First-principles data

Cu2MgSiSe3S in Pmn21, random alloy / r2SCAN meta-GGA / volume 21.1 Å³/atom
tetragonal strontium magnesium tungstate(1 0 0), terminated by O over O, from the bulk band edges / HSE06 hybrid DFT / electron affinity 2.81 eV
VTaO₄ in P2/c, #13, single Ta ↔ V site swap, charge: 0 / r²SCAN+U / energy to exchange two nearby atoms 0.67 eV
spinel Rh₂NiS₄(1 1 1), terminated by Ni over 4 S / r2SCAN meta-GGA / work function 5.69 eV
SrAuSi3 in I4mm, neutral Si vacancy, site 4b at 0 0.5 0.24, Si-rich / r2SCAN meta-GGA / formation energy 0.37 eV
Ga₄LaNaS₈ in Fddd, #70, N incorporated on the S sublattice (N_S), site multiplicity 32, Wyckoff letter h, frac. coords 0.0 0.34 0.5 / r²SCAN with HSE06 band edges / unpaired electrons (charge 0) 1 / unpaired electrons (charge -1) 0.00
perovskite potassium magnesium fluoride, F vacancy (V_F) / r²SCAN with HSE06 band edges / transition level above valence band (+1/0) 6.97 eV / transition level below conduction band (+1/0) 2.64 eV / transition level above valence band (0/-1) 8.59 eV / transition level below conduction band (0/-1) 1.02 eV
TiHfN₂(0001) in R-3m, #166, terminated by half a plane of Ti over N / r2SCAN meta-GGA / work function 3.72 eV
Sc₄S₃(1 1 0) in Cmmm, #65, terminated by 2 Sc over 2 S / r2SCAN meta-GGA / work function 4.06 eV
Y₃O₄Br in Cmcm, #63, Mg incorporated on the Y sublattice (Mg_Y), Wyckoff position 4c at (0, 0.38, 0.25) / r²SCAN with HSE06 band edges / zero phonon line (electron capture at charge 0) 4.64 eV / relaxation energy (electron capture at charge 0) 1.20 eV / mean phonon energy (electron capture at charge 0) 41 meV / lower bound on the Huang Rhys factor (electron capture at charge 0) 29.0 / classical barrier to nonradiative capture (electron capture at charge 0) 2.47 eV / emission peak if radiative (electron capture at charge 0) 3.44 eV
RbBS3 in P21/c, Rb vacancy / r²SCAN with HSE06 band edges (remark: further charges may be stable) / emission width at 300 K (electron capture at charge 0) 0.49 eV
Zn2TeSe in P3m1, Se on Zn's site, site 1b at 1/3 2/3 0.47 / r²SCAN+rVV10 with HSE06 band edges (remark: further charges may be stable) / zero phonon line (hole capture at charge -2) 0.90 eV / relaxation energy (hole capture at charge -2) 0.16 eV / mean phonon energy (hole capture at charge -2) 19 meV / lower bound on the Huang Rhys factor (hole capture at charge -2) 8.8 / classical barrier to nonradiative capture (hole capture at charge -2) 0.84 eV / emission peak if radiative (hole capture at charge -2) 0.74 eV
Mo₂ZnO₇ in P2₁, #4, O vacancy (V_O), position 2a, x/a = 0.25, y/b = 0.79, z/c = 0.41 / r²SCAN with HSE06 band edges (remark: From another starting structure this defect rearranged the whole cell, so a lower form exists, its energies are upper limits, and its levels may be wrong) / unpaired electrons (charge +2) 0.00 / unpaired electrons (charge +1) 1 / unpaired electrons (charge 0) 0.00
CuGdGe(10-12) in P6₃/mmc, #194, terminated by CuGe over 2 Gd / r2SCAN meta-GGA / moment within spheres of topmost atoms (Gd) 7.12 μB
InNaGe₂Cl₈ in P-1, #2 / r²SCAN+rVV10 / nearest neighbours (Ge–Cl) 2.29 Å / nearest neighbours (In–Cl) 2.45 Å / nearest neighbours (Na–Cl) 2.73 Å
B2 ruthenium aluminide, isolated Mn impurity / r2SCAN meta-GGA (remark: it replaces Al) / heat of solution at saturation 0.14 eV / change of volume -0.2 Å³ per solute atom / solute moment 3.0 μB